Simulation summary

Crystal, Symmetry, System, Functional, Result
Li2CdGeSe2Te2, Fmm2, -, SevenNet-0 (machine-learned potential), shear modulus (Hill average) 8.22 GPa; Young's modulus (Hill average) 22.37 GPa; Poisson's ratio (Hill average) 0.360; longitudinal speed of sound in a polycrystal 2.906 km/s; transverse speed of sound in a polycrystal 1.359 km/s; elastic Debye temperature 149.1 K
Zn2PtO4, Imma, Imma order with 46% unlike pairs, DFT (PBEsol), volume 11.4 Å³/atom
Sn2HfGe3Se12, P1, -, DFT (PBEsol), mean electron mass 1.09 m_e
Na3GaI4, I4/mmm, uniaxially strained by -1.5% along [110], AM05, "energy relative to the unstrained cell 0.441 meV/atom; uniaxial stress, positive in tension -0.276 GPa"